Calculated properties

We ran r2SCAN on In₂Al₂BAs₃P₂ in Cm, monoclinic and found that its m_e* is 0.39 m0.